{"formula": "slab model of the orthorhombic Pca21 HfO2 (010) surface (free-standing, 6 cation layers)", "case": "polar axis c, 2×1 cell, bare, doped with 1 Ti for Hf per 53 Å² cell, dopants in the second cation layer at the face with the higher vacuum level before doping", "xc": "r²SCAN on r²SCAN+rVV10 geometries", "remark": "the same calculation in r2SCAN+rVV10 missed its lab check", "E_seg (vs. middle of the film, negative = favorable) [eV per Ti]": -0.433}
{"formula": "surface reaction of adsorbed H2O with adsorbed I, giving adsorbed HI and OH, on the mixed Sc/Si-terminated (010) face of ScSi with axes ordered c < a < b", "xc": "r²SCAN+rVV10//rev-vdW-DF2", "remark": "the same calculation in rev-vdW-DF2 missed its lab check", "reaction barrier referenced to the separately adsorbed reactants [eV]": 1.24}
{"formula": "the gas-phase ion-pair formation e⁻ + Nb(NtBu)F → NbF⁻ + NtBu⁺ (rearranged) + e⁻", "xc": "CCSD(T)//ωB97X-D3(BJ)", "remark": "not checked against measurements; some of this molecule's thresholds have a large triples correction; a ground state's spin is unsure", "thermochemical threshold at 0 K [eV]": 10.75}
{"formula": "Ir-doped stepped Rh(211) (one dopant atom on the Rh site 0.7 Å below the surface)", "xc": "r²SCAN+rVV10 on rescaled rev-vdW-DF2 geometries", "remark": "the same calculation in rev-vdW-DF2 missed its lab check on pure metals; the slab may have a lower magnetic state", "formation energy of substitutional Ir on the Rh site (referenced to the elemental solids) [eV]": -0.01, "ΔE_seg (this site minus the equivalent site at 4.5 Å depth) [eV]": 0.07}
{"formula": "zinc-blende AlAs", "sg": "F-43m", "case": "B on Al's site, neutral", "xc": "HSE06 (partly with r²SCAN force constants) + T-matrix", "remark": "not checked against measurements", "lowest phonon resonance frequency (sharp or broad resonance) in the scattering phase shifts [THz]": 4.5}
{"formula": "clean Al(111)", "case": "band of the rock of CH3 bonded to Si (the 3rd highest in wavenumber of 3 such; one mode per cell) at the reacting site after the step SiMe3(NMe2) → SiMe3* + NMe2*, computational cell 1.1 nm² in area", "xc": "PBEsol", "remark": "such values missed their lab check in r2SCAN+rVV10; the product may have lower forms", "harmonic frequency [cm-1]": 639}
{"formula": "diffusion of the interstitial B along the (101) twin boundary in C54 TiSi2", "case": "with a the shortest axis and c the longest", "xc": "r2SCAN", "remark": "not checked against measurements", "point-defect segregation energy from bulk TiSi2 (negative if exothermic) [eV]": 0.22}
{"formula": "hydroxylated α-cristobalite SiO2(101) (single silanols, 4.9 OH/nm²)", "case": "band of the O-H stretch of hydrogen-bonded OH bonded to Si (one mode per cell) at the reacting site before the step O-MoOCl3* + NH3 → O-MoOCl2(NH2)* + HCl (earlier: MoOCl4 binds at O-H and loses Cl as HCl), computational cell 1.6 nm² in area", "xc": "r²SCAN+rVV10", "remark": "such values missed their lab check in r2SCAN+rVV10", "harmonic frequency [cm-1]": 3672, "harmonic frequency ω of the deuterated analog (D for H) [cm-1]": 2674}
{"formula": "ordered Hf0.5Zr0.5O2", "sg": "Pc", "case": "(Al_Zr + Ta_Hf) complex, polar orthorhombic phase, Hf and Zr in alternate (001) planes, charge +1, spin 1/2, about C1 symmetry, nucleus: Zr with 7 O at 2.04 to 2.30 Å, 3.67 Å from the atom with the most spin", "xc": "r²SCAN on HSE06 geometries", "remark": "hardly checked against measurements for such a metal; a lower, rearranged state exists; the isotropic part is numerically unsure by about 3 MHz; the isotropic part lacks core polarization; in a test radical the isotropic part was over 25% off the all-electron value", "isotropic hyperfine parameter a for zirconium-91 [MHz]": 3.41}
{"formula": "an O vacancy holding one H in amorphous SnO2", "case": "12 sampled sites that can trap electrons, Fermi level at the conduction band minimum", "xc": "HSE06", "remark": "a learned potential made the glass; not checked against measurements", "percentage of sites favoring the +1 charge state energetically [%]": 100}
{"formula": "gaseous ScCp2(SiH3)", "case": "name: bis(cyclopentadienyl)(silyl)scandium", "xc": "binary-encounter-Bethe (BEB) theory on Hartree-Fock orbitals with an ωB97M-V threshold", "remark": "not checked against measurements", "peak value of the total electron ionisation cross-section Q_ion [Å²]": 29.3, "peak position of the electron-impact ionization cross section [eV]": 70}
{"formula": "bare InP(110)", "case": "reaction H2S → SH* + H* (dissociative adsorption), 1.47 nm² cell", "xc": "rev-vdW-DF2//r²SCAN+rVV10", "remark": "r2SCAN+rVV10 missed its lab check on barriers", "activation barrier from the adsorbed state [eV]": 0.84, "TS energy vs. separated reactants [eV]": 0.05, "E_a,rev [eV]": 1.07}